Calculated properties

4H-SiC (P63mc), Si on C's site next to Si on C's site, 4H polytype, charge +1, spin 1/2, on the hexagonal site of C and the hexagonal site of C, about Cs symmetry, nucleus: Si with 4 C at 1.85 to 1.90 Å, 3.72 Å from the atom with the most spin, mean of 2 alike by r2SCAN on HSE06 geometries (remark: the isotropic part lacks core polarization) -> isotropic hyperfine constant a(²⁹Si) -5.76 MHz, anisotropic HF interaction constant b for ²⁹Si (defined by A∥ = a + 2b) -1.01 MHz
diamond cubic Si, Ga–Co defect pair (Ga_Si–Coᵢ), charge 0, spin 1, about C3v symmetry, nucleus: Si with 4 Si at 2.34 to 2.39 Å and 1 Co at 2.45 Å, 2.45 Å from the atom with the most spin, mean of 3 alike by DD-PBE0 on HSE06 geometries (remark: the isotropic part lacks core polarization) -> isotropic hyperfine constant a(²⁹Si) -4.43 MHz, anisotropic HF interaction constant b for ²⁹Si (defined by A∥ = a + 2b) 1.09 MHz
alpha-quartz SiO2 (P3221), Ge on Si's site next to S on O's site, charge -1, spin 1/2, about C1 symmetry, nucleus: Si with 4 O at 1.58 to 1.63 Å, 3.22 Å from the atom with the most spin by DD-PBE0 on HSE06 geometries (remark: a lower, rearranged state exists; the isotropic part lacks core polarization) -> isotropic hyperfine constant a(²⁹Si) -14.2 MHz, anisotropic HF interaction constant b for ²⁹Si (defined by A∥ = a + 2b) -0.81 MHz
β-Si₃N₄, C–Si defect pair (C_N–Si_N), charge +1, spin 1/2, on the N site with 3 Si at a mean 1.73 Å and the N site with 3 Si at a mean 1.73 Å, about C1 symmetry, nucleus: Si with 3 N at 1.71 to 1.72 Å and 1 Si at 2.21 Å, 2.21 Å from the atom with the most spin by r2SCAN on HSE06 geometries (remark: this charge is never the stable one; the isotropic part lacks core polarization) -> isotropic hyperfine constant a(²⁹Si) -18.8 MHz, anisotropic HF interaction constant b for ²⁹Si (defined by A∥ = a + 2b) -4.46 MHz